15R-zinc sulfide | HSEsol (remark: doubtful: a label or description may not fit the structure that was computed) | computed bandgap 3.28 eV; vs experimental value: ZnS (phase not stated): band gap = 3.6 eV (300 K)
ordered Ti0.5Zr0.5MoSi [I4mm, #107], in the unit cell of TiZrTa2Si2 | N12 | DOS within ~0.2 eV of E_F 0.644 states/eV per atom